Simulation summary

When Hf1 O4 W1 (Pc) (biaxially strained by +1.6% in the (010) plane) is calculated with DFT-PBE, the cell volume per atom is 11.3 Å3/atom.